trigonal HfTi2SiC4 [P3m1, no. 156] by r2SCAN+D3(BJ)-ATM → formation energy -0.33 eV/atom
Mg6S5 [C2/m] by PBEsol (remark: doubtful) → mean electron effective mass 0.29 m_e
hexagonal Y3Ir2CuAl3 [P-62m, no. 189] by r²SCAN → density 7.784 g/cm³, mean distance to the nearest neighbour 2.725 Å, lattice constant a 6.940 Å, lattice constant c 4.070 Å, mean distance from the Ir site to its 9 nearest neighbours 2.845 Å
Cd3S2Se [Immm], at 0.5 GPa by PBEsol → lowest optical phonon at the zone centre (negative if imaginary) 55.07 cm⁻¹
orthorhombic InCl (indium monochloride) [Cmcm, no. 63] by r²SCAN → lowest optical phonon at the zone centre (negative if imaginary) 21.64 cm⁻¹, mean electronic relative permittivity 5.868, long-wavelength refractive index (mean over directions) 2.422
chalcostibite copper antimony disulphide [Pnma, no. 62], +1% uniaxial strain parallel to [001] by PBEsol → energy relative to the unstrained cell 0.439 meV/atom, uniaxial stress, positive in tension 0.697 GPa
orthorhombic Li2Ga [Cmcm, no. 63], -1% uniaxial strain parallel to [010] by LDA (VWN) → density of states within about 0.2 eV of the Fermi level 0.236 states/eV per atom
Ag6TeSe6 [R-3m] by WC (remark: doubtful: it includes the strain energy of another functional's geometry) → formation energy 0.06 eV/atom
triclinic InAu2AsS4 [P1, no. 1], at p = 4 GPa by PBEsol (remark: doubtful) → lattice constant b 5.965 Å, change in volume -16.59 %
In4N3As [P3m1] by PBEsol → lowest optical phonon at the zone centre (negative if imaginary) 32.82 cm⁻¹
orthorhombic TaIrPtNi [Pmmm, no. 47] by rMS-RPBEl → formation energy -0.59 eV/atom
rhombohedral W2TiSi2C5 [R3m, no. 160], +3% uniaxial strain parallel to [0001] by r²SCAN → lowest optical phonon at the zone centre (negative if imaginary) 50.23 cm⁻¹